| formula | space group | case | experiment | method | remark | result |
|---|---|---|---|---|---|---|
| Ba2Pt2Al | R-3m | (10-10)-oriented surface, 7.5 Å film | - | DFT (LDA) | doubtful: it includes the strain energy of another functional's geometry | specific surface energy 0.8 J m-2 |
| Rh5In6 | Immm | - | - | DFT-r2SCAN | - | density of states within about 0.4 eV of the Fermi energy 0.398 states/eV per atom |
| hexagonal U3O8 | - | - | U3O8 (orthorhombic, Amm2): formation enthalpy = -3574.8 kJ/mol, or -3.3682 eV/atom (298 K) | DFT-r2SCAN | doubtful: it includes the strain energy of another functional's geometry | E_form -3.5 eV atom⁻¹ |
| GaBi | P2/m | - | - | DFT-HSE06 | doubtful | density of states within about 0.4 eV of the Fermi energy 0.389 states/eV per atom |
| SnGeSi2O8 | P-4 | nitrogen substitutional on oxygen (N_O) (next to 1 Si), 1 in 16 | - | DFT-PBEsol | - | substitutional energy 5.0 eV |
| Nb4Ru4C3N | I4mm | - | - | DFT-PBEsol | - | transverse acoustic velocity vT in polycrystalline form 4.272 km/s; Debye temperature (elastic) 617.8 K |
| Ba2P7I | P21/m | - | - | DFT-HSE06 | - | calculated widest band gap in the vicinity of the Fermi level 2.505 eV; calculated electronic gap between occupied and empty levels 2.505 eV |
| HfZrAu2Ge4 | P4mm | neutral hafnium monovacancy (V_Hf), 32-atom cell | - | r2SCAN+SOC | - | density of states within about 0.4 eV of the Fermi energy 0.419 states/eV per atom |
| cubic Mg2Ge | - | titanium substitutional on magnesium (Ti_Mg), 1 in 32 | - | DFT-PBEsol | doubtful: the moment doesn't fit the electron count, so bands are partly filled on this k-mesh | total magnetization of the cell 1.25 μB; maximum atom-resolved spin moment 0.703 μB |
| TiMo3Se8 | Pmm2 | neutral Se vacancy (site 3 of 4), 48-atom cell | - | r2SCAN+rVV10 | - | mean radial displacement of the defect's first coordination shell (positive outward) -0.035 Å; maximum atomic displacement in the host lattice 0.078 Å |
| Cu2ZnGeTe4 | I-42m | Sn substituting for Zn, 1 in 4 | - | r2SCAN-L | doubtful: it includes the strain energy of another functional's geometry | substitutional energy 1.3 eV |
| CuV2F12 | P-1 | atomically thin sheet, 2 layers | - | DFT (LDA) | - | ionization potential 8.2 eV |
| LiC6 | P6/mmm | (10-10) surface, 11.2 Å film | - | DFT-PBEsol | - | specific surface energy 4.1 J m-2 |
| NaBe4As3 | P4/mmm | neutral interstitial hydrogen (H_i), 64-atom cell, from the pure elements | - | DFT-HSE06 | doubtful: it includes the strain energy of another functional's geometry | formation enthalpy 2.4 eV |
| Pt3AgCu8 | C2/m | - | - | EAM (force field) | without LO-TO splitting | highest Γ-point phonon frequency 266 cm⁻¹ |
| ZnVF5 | C2/c | - | - | DFT-r2SCAN | - | maximum atom-resolved spin moment 1.631 μB |